Computed values

an O vacancy with added N near the interface of amorphous Al2O3 on amorphous InGaZnO4, 2.5 Å into the amorphous InGaZnO4 from interface 2 by HISS (remark: one site in one model; a nearby site is lower; a lower state of another sort isn't counted; a lower structure may be missing; includes a wider rearrangement of the stack; an unsure charge correction; not checked against measurements) -> reaction energy of passivation with N2 as the atomic reservoir, EF at midgap of amorphous InGaZnO4 (negative if exothermic) 0.62 eV, ΔE_pass for NH3 → passivated defect + 3/2 H2, EF at midgap of a-InGaZnO4 (negative = exothermic) 1.84 eV
an O vacancy with added N near the interface of amorphous SiO2 on amorphous InGaZnO4, 1.6 Å into the amorphous SiO2 from interface 1 by HISS (remark: one site in one model; not checked against measurements) -> reaction energy of passivation with N2 as the atomic reservoir, EF at midgap of amorphous InGaZnO4 (negative if exothermic) 3.09 eV, ΔE_pass for NH3 → passivated defect + 3/2 H2, EF at midgap of a-InGaZnO4 (negative = exothermic) 4.32 eV
O vacancy with added N near the amorphous HfO2/amorphous InGaZn4O7 interface, 0.6 Å deep in a-InGaZn4O7, measured from interface 1 by HISS (remark: one site in one model; a nearby site is lower; a lower state of another sort isn't counted; includes a wider rearrangement of the stack; a lower structure may be missing; its depth differs with its charge; not checked against measurements) -> reaction energy of passivation with N2 as the atomic reservoir, EF at midgap of amorphous InGaZn4O7 (negative if exothermic) 2.73 eV, ΔE_pass for NH3 → passivated defect + 3/2 H2, EF at midgap of a-InGaZn4O7 (negative = exothermic) 3.96 eV
O vacancy with added N near the amorphous HfO2/amorphous InGa3Zn2O8 interface, 0.7 Å deep in a-InGa3Zn2O8, measured from interface 1 by HISS (remark: one site in one model; a nearby site is lower; a lower state of another sort isn't counted; a lower structure may be missing; includes a wider rearrangement of the stack; not checked against measurements) -> reaction energy of passivation with N2 as the atomic reservoir, EF at midgap of amorphous InGa3Zn2O8 (negative if exothermic) -0.05 eV, ΔE_pass for NH3 → passivated defect + 3/2 H2, EF at midgap of a-InGa3Zn2O8 (negative = exothermic) 1.18 eV
O vacancy with added N near the interface of monoclinic HfO2(001) on amorphous SiO2, defect depth 0.2 Å from interface 1, host m-HfO2 by HISS (remark: one site in one model; the defect moves or rebonds away from this site; not checked against measurements) -> passivation reaction energy (negative if exothermic) exchanging atoms with N2 molecules (Fermi level at mid-gap of monoclinic HfO2) 2.66 eV, passivation reaction energy (negative if exothermic) from NH3, releasing 3/2 H2 (Fermi level at mid-gap of monoclinic HfO2) 3.89 eV
O vacancy with added N near the amorphous Al2O3/amorphous InGa3Zn2O8 interface, 1.1 Å deep in a-InGa3Zn2O8, measured from interface 1 by HISS (remark: one site in one model; a lower structure may be missing; includes a wider rearrangement of the stack; an unsure charge correction; its depth differs with its charge; not checked against measurements) -> reaction energy of passivation with N2 as the atomic reservoir, EF at midgap of amorphous InGa3Zn2O8 (negative if exothermic) 1.70 eV, ΔE_pass for NH3 → passivated defect + 3/2 H2, EF at midgap of a-InGa3Zn2O8 (negative = exothermic) 2.93 eV
an O vacancy with added N near the interface of amorphous Al2O3 on amorphous In3GaZn2O8, 0.6 Å into the amorphous In3GaZn2O8 from interface 2 by HISS (remark: one site in one model; a lower structure may be missing; includes a wider rearrangement of the stack; not checked against measurements) -> reaction energy of passivation with N2 as the atomic reservoir, EF at midgap of amorphous In3GaZn2O8 (negative if exothermic) 1.69 eV, ΔE_pass for NH3 → passivated defect + 3/2 H2, EF at midgap of a-In3GaZn2O8 (negative = exothermic) 2.92 eV